DFT results

orthorhombic La$_2$CdZnSbPO$_2$ (space group I2$_1$2$_1$2$_1$) / PBEsol / mean atomic volume: 20.0 Å³/atom
trigonal Ru$_3$Ir$_2$Co (space group P-3m1) / SevenNet-l3i5 (machine-learned potential) / elastic stiffness constant C$_{44}$: 72.81 GPa / ν$_H$: 0.328
tetragonal TaAl$_6$ (space group I4/mmm) / r2SCAN+SOC / D(E) averaged from about 0.2 eV below to about 0.2 eV above E$_F$: 0.339 states/eV per atom
triclinic Sc$_5$SeS$_5$ (space group P-1), Al substituting for Sc (AlSc) (site 2 of 3), 1 in 15 / PET-MAD-S 1.6 (machine-learned potential) / ΔE$_{sub}$: 3.11 eV